Computed values

r2SCAN meta-GGA run on Be3Cd3Se2Te4 [P3m1] finished: formation energy = -0.45 eV per atom
rVV10 run on trigonal ZrNb2TaS8 [P3m1, No. 156] finished: formation energy = -1.22 eV per atom
r2SCAN meta-GGA run on rhombohedral Zr3N2 [R3m, No. 160] (remark: doubtful: two programs disagree under PBEsol) finished: formation energy = -1.52 eV per atom
r2SCAN meta-GGA run on trigonal TlGaAlP3 [P3m1, No. 156] finished: formation energy = -0.32 eV per atom